Simulation summary

When the band of the Si-O stretch of O bonded to Ga and Si (one mode per cell) at the reacting site before the step O-SiH2(NEt2)* + H2O → O-SiH2(OH)* + HNEt2 (earlier: SiH2(NEt2)2 binds at O-H and loses NEt2 as HNEt2) on amorphous InGaZnO4 surface with 6.9 OH groups per nm² (1.2 nm² supercell) is calculated with rev-vdW-DF2 (remark: not checked against measurements; one small patch, and a learned potential made the glass), the I_IR per cell (E ⊥ surface) is 17 km/mol.